Simulation summary

GaSe, two-dimensional (2D) nanosheet, parallel-stacked bilayer with Se directly above non-interfacial Se | r²SCAN+D3(BJ) | binding energy of the two layers: 0.248 J/m²
ordered In0.5Ga0.5Se, two-dimensional (2D) nanosheet, bilayer, 180° twist, Se above a hollow site | MACE-MPA-0+D3(BJ) (machine-learned potential) | binding energy of the two layers: 0.303 J/m²
InSb2Te4, two-dimensional (2D) nanosheet, double layer, interlayer rotation 180°, Te–Te eclipsed across the interface | r²SCAN+D3(BJ) | binding energy of the two layers: 0.211 J/m²
BSe, sheet, two layers, parallel, Se over B | r²SCAN+D3(BJ) | binding energy of the two layers: 0.283 J/m²
ZrSeHI, two-dimensional (2D) nanosheet, bilayer, parallel stacking, Se over H | vdW-DF-cx | binding energy of the two layers: 0.317 J/m²
GaTeSiAs, sheet, two layers, parallel, Te over Te | PBEsol+D3(BJ) | binding energy of the two layers: 0.548 J/m²